DFT results

Hf4Ta2O13 [C2]
functional: hybrid DFT (HSE06)
atomic volume: 10.5 Å3/atom

Gd3Si2O6Cl5 [C2/m]
functional: DFT (r2SCAN)
atomic volume: 20.0 Å3/atom